Computed values

At the EV93 level, the (001) surface of V11Co (space group Immm) (18.4 Å film) shows a density of states within about 0.2 eV of the Fermi energy of 1.304 states/eV per atom.